DFT results

Q: What does r2SCAN give for TlPO3 (space group P-421c)?
A: The shear modulus G is 7.1 GPa, the Young's modulus is 19.6 GPa, the transverse contraction ratio is 0.37, the density is 5.83 g/cm³, the bulk modulus B is 25.7 GPa and the universal anisotropy index A^U is 2.9.

Task: estimate the r2SCAN result for ZrVGe (space group P4/nmm).
Answer: shear modulus G 82.1 GPa, Young's modulus 206 GPa, transverse contraction ratio 0.25, density 7.00 g/cm³, bulk modulus B 137 GPa and universal anisotropy index A^U 2.2